Compound, Space group, Case, Method, Remark, Result
GdCu6AlSb6F42, "P-1, No. 2", -, DFT (r2SCAN), -, enthalpy of formation -2.43 eV per atom
Mn3Fe2GeSi2, "Cmcm, No. 63", -, DFT (r2SCAN), -, elastic shear modulus 73 GPa; E-modulus 185 GPa
(010)-oriented In2Ge2S5 surface, "Pna21, No. 33", -, DFT (r2SCAN), -, ionisation energy 5.78 eV
HgTe2O5, "Pbcn, No. 60", -, hybrid DFT (HSE06), -, calculated direct gap E_g^dir 3.13 eV
CuZnTeI, "R3m, No. 160", -, r²SCAN+rVV10, -, enthalpy of formation -0.34 eV per atom
BaLa2SnOSe, P4/nmm, -, r²SCAN+rVV10, -, elastic shear modulus 29 GPa; E-modulus 73 GPa
Ba2BiAlSeS4, Pnma, (010) surface, r²SCAN+rVV10, -, specific surface energy 0.55 J/m²
SrMg2As2, "P-3m1, No. 164", -, DFT (r2SCAN), -, mass density 3.79 g/cm3; signed distance to the hull of all other phases (positive above) -125 meV per atom; cohesive energy per atom 3.35 eV per atom
Na3ErI6, C2, -, hybrid DFT (HSE06), 4f levels left out, calculated VBM–CBM gap 4.39 eV
Pd3Te, "I4/mmm, No. 139", -, DFT (r2SCAN), -, enthalpy of formation -0.19 eV per atom
Pb2Sc4N3, "P-3m1, No. 164", -, DFT (r2SCAN), -, enthalpy of formation -1.48 eV per atom
GaGeAsO6, P42nm, -, DFT (r2SCAN), -, elastic shear modulus 137 GPa; E-modulus 345 GPa
ordered Cd0.25Zn0.75SnN2, "P-4m2, No. 115", -, hybrid DFT (HSE06), -, calculated VBM–CBM gap 0.91 eV
Ir2As, "Fm-3m, No. 225", -, r²SCAN+rVV10, -, bulk modulus K 268 GPa
CeHfO4, I41/a, (112) surface, DFT (r2SCAN), -, specific surface energy 0.97 J/m²
Co2AlB2, "Pmmm, No. 47", -, DFT (r2SCAN), the magnetic order is undecided, "maximum on-site magnetic moment 0.86 Bohr magnetons; saturation magnetic polarisation J_s 0.26 T; magnitude of the spin polarisation P at the Fermi energy 14 %; lowest energy among non-FM spin configurations, referenced to FM 3 meV per magnetic atom"
La8PtTa6MoO32, P1, (001) surface, DFT (r2SCAN), -, specific surface energy 1.06 J/m²
(130)-oriented Tm3Pt2Ga9 surface, "Immm, No. 71", -, DFT (r2SCAN), -, specific surface energy 1.17 J/m²
Zn2TaN3, Cmc21, -, DFT (r2SCAN), -, elastic shear modulus 60 GPa; E-modulus 161 GPa
CsNb2AsS2, P-6m2, -, r²SCAN+rVV10, -, total magnetic moment per atom 0.00 Bohr magnetons per atom
CdBe3Te4, "P-43m, No. 215", -, r²SCAN+rVV10, -, volume 25.3 Å³ per atom
TaMoBC, "Cmcm, No. 63", -, DFT (r2SCAN), -, mass density 11.61 g/cm3; signed distance to the hull of all other phases (positive above) -50 meV per atom; cohesive energy per atom 7.50 eV per atom; N(E_F) 0.21 per eV per atom
In3O2(OH)4F, P21/m, -, HSE06+D3, -, calculated direct gap E_g^dir 4.10 eV; calculated fundamental gap including spin–orbit effects 4.10 eV; mass density 5.42 g/cm3; signed distance to the hull of all other phases (positive above) 15 meV per atom
Sr3Al2Hf2SiO12, "I41/acd, No. 142", site: Sr2, "PBEsol, at the ground state's structure", -, estimated depth of the Ce³⁺ 5d level below the conduction band edge 0.61 eV
(311)-oriented VNiSb surface, "F-43m, No. 216", -, DFT (r2SCAN), "on the Ni side of (311), nearest to Ni", r2SCAN E_act for H2_ads dissociation 0.28 eV; H2 dissociation TS energy (r2SCAN) -0.31 eV; r2SCAN energy of H2 fragments coadsorbed on neighboring sites -1.28 eV
AlSbTeO6, P312, (0001) surface, r²SCAN+D4, may be polar, specific surface energy 2.47 J/m²
ordered Cs2Mg1.5Cd1.5Te4, "I222, No. 23", -, r²SCAN+rVV10, -, elastic shear modulus 11 GPa; E-modulus 28 GPa
ErPt, "Pm-3m, No. 221", -, DFT (r2SCAN), -, volume 20.3 Å³ per atom
ordered Mg0.6Hg0.4BeF4, "Fddd, No. 70", -, DFT (r2SCAN), -, mass density 4.60 g/cm3; signed distance to the hull of all other phases (positive above) 55 meV per atom; cohesive energy per atom 4.59 eV per atom
(10-10)-oriented HoNi4In surface, "P63mc, No. 186", -, DFT (r2SCAN), "on (10−10), N next to Ho, H to Ho and Ni", r2SCAN E_act for NH3_ads dissociation 0.74 eV; NH3 dissociation TS energy (r2SCAN) -0.4 eV
Na3Li3BeS4, "P63mc, No. 186", -, HSEsol, -, calculated direct gap E_g^dir 4.44 eV; mass density 2.03 g/cm3; signed distance to the hull of all other phases (positive above) 35 meV per atom
TiPdSi, "Pnma, No. 62", -, DFT (r2SCAN), -, bulk modulus K 179 GPa